DFT results

- C4H8Br4Si (space group P-421c): r2SCAN+rVV10 average electron effective mass 1.50 m_e
- ordered LiIn0.5Ga0.5Se2 (space group I-4): r2SCAN+rVV10 average electron effective mass 0.27 m_e
- BaCuInSe3 (space group Cmcm): r2SCAN+rVV10 average electron effective mass 0.16 m_e
- BaHf2O5 (space group C2/m): r²SCAN average electron effective mass 1.20 m_e
- Na2BaPbCl6 (space group R3): r2SCAN+rVV10 average electron effective mass 1.10 m_e
- K2Au2USe4 (space group C2/m): r2SCAN+rVV10 average electron effective mass 2.10 m_e
- Tl2HgPaBr6 (space group P1): r2SCAN+rVV10 average electron effective mass 11.00 m_e
- C16H17ClN2O3 (space group P-1): r2SCAN+rVV10 average electron effective mass 4.20 m_e
- TmAlCO (space group P63mc): r²SCAN average electron effective mass 0.47 m_e
- CaPuO2I (space group P21/m): r²SCAN average electron effective mass 5.90 m_e
- Na2MnPuS4 (space group P2/m): r²SCAN average electron effective mass 32.00 m_e
- SrAg2F4 (space group Cmmm): r²SCAN average electron effective mass 0.46 m_e
- AgCuCl4 (space group C2/c): r2SCAN+rVV10 average electron effective mass 2.20 m_e
- FrCr(CO3)2 (space group R-3): r2SCAN+U average electron effective mass 3.90 m_e
- Li2Al(CO3)(PO4) (space group P2_1/m): r²SCAN average electron effective mass 22.00 m_e
- Li2AgScF6 (space group R3): r²SCAN average electron effective mass 0.67 m_e
- NiRhF6 (space group R-3): r2SCAN+U average electron effective mass 12.00 m_e
- YAc3P2N6 (space group P-3m1): r²SCAN average electron effective mass 0.75 m_e
- SrIr4Ga2Ge4 (space group I-42m): r²SCAN average electron effective mass 0.66 m_e
- Co2FeF6 (space group C2/m): r2SCAN+U average electron effective mass 46.00 m_e
- CsRuSe2 (space group C2/c): r2SCAN+rVV10 average electron effective mass 3.30 m_e
- Rb2PuO3 (space group C2/m): r²SCAN average electron effective mass 15.00 m_e
- Fr3KSe2 (space group P-4m2): r2SCAN+rVV10 average electron effective mass 0.30 m_e
- K5(PO4)F2 (space group Amm2): r²SCAN average electron effective mass 0.63 m_e